First-principles data

transition-state theory on rev-vdW-DF2//r2SCAN+rVV10 run on hydroxylated α-cristobalite SiO2(101) (4.9 OH/nm², single silanols), etch step (*CH2)(*O)2SiF + CH3F(g) → (*CH2)(*O)SiF2 + *OCH3 (CH3F breaking the Si-O back bond; CH2 in place of one of the site's O neighbours), simulation box with 1.63 nm² in-plane area (remark: r2SCAN+rVV10 missed its lab check on barriers; a lower path may exist) finished: log10 of the forward rate per vacant site (s⁻¹) from the gas at a reactant partial pressure of 1 Torr and 25 °C = -46.3, log10 of the forward rate per vacant site (s⁻¹) from the gas at a reactant partial pressure of 1 Torr and 250 °C = -25.8, log10 of the forward rate per vacant site (s⁻¹) from the gas at a reactant partial pressure of 1 Torr and 600 °C = -14.7, log10 of the forward rate constant (s⁻¹) at 25 °C, starting from the adsorbed reactant = -42.2, log10 of the forward rate constant (s⁻¹) at 250 °C, starting from the adsorbed reactant = -19.4, log10 of the forward rate constant (s⁻¹) at 600 °C, starting from the adsorbed reactant = -7.2
transition-state theory on rev-vdW-DF2//r2SCAN+rVV10 run on F-terminated Ge(111), reaction H(g) + F* → HF(g) (abstraction by a radical) at a surface Ge atom, slab model with a 1.25 nm² lateral cell (remark: r2SCAN+rVV10 missed its lab check on barriers) finished: log10 of the rate in s⁻¹ per unoccupied site for gas-phase reactant at 1 Torr crossing the barrier at 300 °C = 5.4, log10 of the rate in s⁻¹ per unoccupied site for gas-phase reactant at 1 Torr crossing the barrier at 400 °C = 5.5
transition-state theory on HSE06-D3(BJ)//r2SCAN+rVV10 run on F-terminated Si(111), reaction H(g) + F* → HF(g) (abstraction by a radical) at a surface Si atom, slab model with a 1.15 nm² lateral cell (remark: r2SCAN+rVV10 missed its lab check on barriers) finished: log10 of the rate in s⁻¹ per unoccupied site for gas-phase reactant at 1 Torr crossing the barrier at 400 °C = -0.2, log10 of the rate in s⁻¹ per unoccupied site for gas-phase reactant at 1 Torr crossing the barrier at 600 °C = 1.6, log10 of the rate in s⁻¹ per unoccupied site for gas-phase reactant at 1 Torr crossing the barrier at 800 °C = 2.7, log10 of the rate in s⁻¹ per unoccupied site for gas-phase reactant at 1 Torr crossing the barrier at 1000 °C = 3.4